When Pd_6/θ-TaN(0001):NH (1 ML, on the next N sites) (lowest in energy among the heaped or upright isomers) is calculated with DFT (PBEsol) (remark: an idealized termination), the shortest intracluster Pd–Pd distance is 2.55 Å, the distance to the nearest surface H atom is 2.02 Å, the cluster net charge from Bader analysis is 0.10 e, the total Hirshfeld spin moment of the cluster is 0.0 μB and the energy to detach the cluster from the support with its shape held frozen (positive if bound) is 2.50 eV.
When a 1T-HfS2-monolayer-supported Pd5 cluster (lowest in energy among the heaped or upright isomers) is calculated with r²SCAN+rVV10, the shortest intracluster Pd–Pd distance is 2.61 Å, the distance to the nearest surface S atom is 2.29 Å, the cluster net charge from Bader analysis is 0.03 e, the total Hirshfeld spin moment of the cluster is 0.0 μB and the energy to detach the cluster from the support with its shape held frozen (positive if bound) is 7.97 eV.
When palladium cluster (n = 6) on a bare NiAl(110) substrate (lowest in energy among the heaped or upright isomers) is calculated with r²SCAN+rVV10, the shortest intracluster Pd–Pd distance is 2.66 Å, the distance to the nearest surface Al atom is 2.37 Å, the cluster net charge from Bader analysis is -4.02 e, the total Hirshfeld spin moment of the cluster is 0.0 μB and the energy to detach the cluster from the support with its shape held frozen (positive if bound) is 14.76 eV.